Computed values

Q: What does r2SCAN+U give for MoTeO6 in Pc?
A: The heat of formation is -1.5 eV atom⁻¹.

Q: What does DFT (r2SCAN) give for orthorhombic Mg2InSbN4 in Pmn2_1?
A: The ρ_calc is 5.09 g/cc, the decomposition energy (negative if stable) is 11 meV atom⁻¹ and the cohesive energy (E_coh) is 3.88 eV atom⁻¹.